Computed values

SbPS (P1) / r2SCAN+rVV10 / exfoliation energy: 19.0 meV/Å² / exfoliation energy: 97 meV/atom / layer step in vacuum level: 0.06 eV
pyrochlore Y2Hf2O7 (Fd-3m), (211) surface, ending in half a plane of YHfO over O / r2SCAN / mean surface energy: 1.60 J/m² / filled surface states above valence top: 0.59 eV / empty surface states below conduction bottom: 1.44 eV / mean tensile surface stress averaged over directions: 0.9 N/m
HgCdTe2 (P3m1) / r2SCAN+rVV10 / volume: 35 Å³ per atom
C9H4ClErN2O8 (P-1) / HSE06 (remark: 4f levels left out) / calculated layer band gap: 4.45 eV
FeB-type LaCu, (100) face, La termination above Cu / r2SCAN / outer atoms move out from slab middle (La): -0.08 Å
EuRu$_{2}$Si$_{2}$ (I4/mmm), (103) face, Ru termination above Si / r2SCAN / outer atoms move out from slab middle (Ru): -0.13 Å
LaMoO$_{4}$ (Cmcm), (100) face, LaMoO$_{4}$ termination above LaMoO$_{4}$, from the bulk band edges / r2SCAN+U / ionization potential: 4.9 eV
La5Pb3 (P63/mcm), (10-11) surface, ending in La over Pb / r2SCAN / moment within spheres of topmost atoms (La): 0.29 μB
zincblende indium phosphide, scandium–vacancy pair moving on the indium sublattice, -3 charge state / r2SCAN (remark: this method missed its lab check) / migration barrier (in all three dimensions): 1.61 eV
copper metavanadate (P-1), (101) face, O termination above 2 O / r2SCAN / calculated gap at face: 1.35 eV
Gd$_{4}$Mo$_{4}$O$_{11}$ (Pbam), (010) face, Gd termination above Gd and 4 O / r2SCAN+U / filled surface states above valence top: 0.18 eV / empty surface states below conduction bottom: 0.71 eV / tensile surface stress averaged over directions: -0.7 N/m
ordered Ga$_{0.25}$Al$_{1.75}$O$_{3}$ (R-3), nitrogen replacing oxygen, site (0.0, 0.16, 0.25), multiplicity 18, Wyckoff letter f / r2SCAN with HSE06 band edges / unpaired electrons (charge +3): 0.00 / unpaired electrons (charge +2): 1 / unpaired electrons (charge +1): 0.00 / unpaired electrons (charge 0): 1 / unpaired electrons (charge -1): 0.00